Computed values

The Y–Ca complex (Y_{Al}–Ca_{Al}) in alpha-Al2O3 (charge 0, spin 1/2, about C1 symmetry, nucleus: Al with 6 O at 1.84 to 1.98 Å, 1.98 Å from the atom with the most spin) was studied in PBEsol on HSE06 geometries (remark: the isotropic part lacks core polarization), where its a_iso(²⁷Al) equals -9.11 MHz and its axial part b of the aluminum-27 hyperfine interaction (A∥ = A_iso + 2b) equals 1.28 MHz. Li on Al's site next to O on N's site in wurtzite AlN (P63mc) (charge +1, spin 1, about Cs symmetry, nucleus: Al with 4 N at 1.87 to 1.92 Å, 1.92 Å from the atom with the most spin, mean of 2 alike) was studied in PBEsol on HSE06 geometries (remark: the isotropic part lacks core polarization), where its a_iso(²⁷Al) equals -9.17 MHz and its axial part b of the aluminum-27 hyperfine interaction (A∥ = A_iso + 2b) equals 0.79 MHz.